DFT results

- AuCuK2Cl6 in I4/mmm, +1.5% (001) biaxial strain, out-of-plane dimension fixed: DFT (r2SCAN) strain energy per atom 1.473 meV atom⁻¹, average in-plane stress (tensile positive) 0.769 GPa